Simulation summary

* LiNbS3 (R3c): PBE0@PBE calculated smallest direct gap 2.619 eV
* SrLa₂P₂Cl₂ (#9): DFT (PBEsol) calculated smallest direct gap 1.057 eV